Calculated properties

We ran DFT-r2SCAN on the (010) surface of HfPtSi₂ (space group Pmc2₁, #26) (13.6-Å-thick slab) and found that its electronic density of states near the Fermi level (within about 0.2 eV) is 0.498 states/eV per atom. We ran optB88-vdW on an isolated sheet of 1T-CNb₂S₂ (2L) and found that its electronic density of states near the Fermi level (within about 0.2 eV) is 0.267 states/eV per atom. When GeO₄Si (space group C222₁, #20) is calculated with HSE06@PBE, the calculated E_gap is 6.30 eV. We ran DFT (LDA) on Mn substituting for Fe in FeAs2 (space group Pnnm) (1 in 8) and found that its net spin magnetization integrated over the cell is 1 μ_B and its highest spin magnetic moment among all atomic sites is 0.989 μ_B. When a Nb_Mo center in cubic molybdenum trioxide (site fraction 1/8) is calculated with DFT-PBEsol, the ΔE_sub is -0.94 eV. We ran r²SCAN+rVV10 on Au substituting for Cd in wurtzite CdS (space group P63mc) (1 in 18) (remark: doubtful: it includes the strain energy of another functional's geometry) and found that its ΔE_sub is 2.89 eV. When the (100) surface of SiC (space group C2/m) (14.9 Å film) is calculated with DFT-HSE06, the calculated E_gap is 1.39 eV. Experimentally, bulk SiC (4H, P63mc) has a band gap of 3.23 eV (indirect). When CoNiSi₄ (space group P4/mmm, #123) is calculated with PET-OMat-S (machine-learned potential), the volume is 12.9 A^3/atom. When As substituting for Te (site 1 of 4) in BiSb3Se2Te4 (space group Cm) (1 in 12) is calculated with r²SCAN+D3(BJ) (remark: doubtful: it includes the strain energy of another functional's geometry), the ΔE_sub is 0.90 eV. We ran DFT (LDA) on Bi substituting for Pb in PbZnS2 (space group R-3m) (under -4.5% of biaxial strain in the (0001) plane (on the ordered crystal's own axes), 1 in 8) and found that its calculated widest band gap in the vicinity of the Fermi level is 0.555 eV and its calculated E_gap (HOMO-LUMO) is 0.000 eV. We ran Stillinger-Weber (force field) on Cd₆SeTe₅ (space group P31m, #157) and found that its elastic constant C44 is 19.58 GPa, its νH is 0.292, its polycrystalline longitudinal elastic wave velocity vl is 3.524 km/s, its transverse sound velocity vt of the polycrystalline aggregate is 1.910 km/s and its elastic Debye temperature θD is 198.1 K. We ran rev-vdW-DF2 on an isolated sheet of Mn₂P₂S₃Te₃ (space group Cm, #8) (1-layer-thick film) and found that its cleaving energy is 0.31 J/m^2.